First-principles data

Within r2SCAN+D3(BJ), a neutral In vacancy (site 2 of 6) in In6SSe8 in Cm (45-atom cell) is found to have a maximum displacement of a host atom from its unrelaxed position of 1.264 Å.

La substituting for Sr in SrPdAg4 in F-43m (1 in 4) was studied in HSE06 hybrid DFT, where its substitutional energy equals -0.80 eV.

Within HSE06 hybrid DFT, a (10-10) slab of hexagonal Y₃NiSn₅ in P-62m (13.3-Å-thick slab) is found to have an E_vac − EF of 3.29 eV.

Within DFT (PBEsol), monoclinic ordered Ba₀.₅Ca₀.₅Zn₂O₃ in C2/m is found to have a calculated energy gap of 1.33 eV.

Within r2SCAN meta-GGA, tetragonal ordered PbSe₀.₅Te₀.₅ in I4₁/amd is found to have a median optical transition energy of 2.492 eV.

Within HSE06 hybrid DFT, Ag substituting for In in Mg7In in C2/m (1 in 4) is found to have an average DOS within approximately ±0.4 eV of the Fermi level of 0.361 states/eV per atom.

A neutral vacant cadmium site (site 1 of 2) in trigonal MgCd₂Zn₃S₆ in P3m1 (48-atom cell, chemical potentials of the pure elements) was studied in r2SCAN+SOC (remark: doubtful: it includes the strain energy of another functional's geometry), where its E_form equals 4.06 eV.

Within PBEsol+DMFT, tetragonal MnFe₃Se₄ in P-42m is found to have a largest persistent d-electron local moment in the paramagnet of 1.977 μB and a max. d-shell μ_inst of 2.573 μB.

In the lab, Mg0.5Zn0.5O (alloy) shows a band gap of 4.5 eV (film, metastable solid solution). A (100) slab of tetragonal ordered Mg₀.₅Zn₀.₅O in P-4m2 (8.1-Å-thick slab) was studied in HSE06 hybrid DFT, where its calculated energy gap equals 3.55 eV.

A neutral vacant tellurium site (next to 4 Hg) in tetragonal ordered Cd₀.₂₅Hg₀.₇₅Te in P-4m2 (32-atom cell, chemical potentials of the pure elements) was studied in HSE06 hybrid DFT (remark: doubtful: it includes the strain energy of another functional's geometry), where its E_form equals 2.00 eV.

tetragonal LuCu₂Si₂ in I4/mmm was studied in r2SCAN+SOC, where its formation energy equals -0.58 eV/atom.

A phosphorus-on-tellurium substitution (site 4 of 4) in orthorhombic Ta₂NbMoTe₈ in Imm2 (6.25% P doping) was studied in rVV10 (remark: doubtful: the cells may differ in a second way, such as a distortion that only some of them made, so their differences needn't come from the stated change), where its average DOS within approximately ±0.4 eV of the Fermi level equals 0.644 states/eV per atom.

Within r2SCAN meta-GGA, a (010) slab of monoclinic CoPdAu₂Sn₄ in C2/m (4.1-Å-thick slab) (remark: doubtful) is found to have an average DOS within approximately ±0.2 eV of the Fermi level of 0.533 states/eV per atom.

Within PET-MAD-S 1.6 (machine-learned potential), a neutral copper antisite on the cadmium site in stannite copper cadmium germanium sulfide (32-atom cell, chemical potentials of the pure elements) is found to have an E_form of 0.89 eV.

A (110) slab of tetragonal Ir₂Co₃ in I4/mmm (3.7-Å-thick slab) was studied in DFT (PBEsol), where its E_vac − EF equals 5.21 eV.

Measurements on bulk ZrO2 (phase not stated) find a band gap of 5.8 eV. Within r2SCAN meta-GGA, a (010) slab of monoclinic zirconia in C2/m (11.8-Å-thick slab) is found to have a calculated energy gap of 4.31 eV.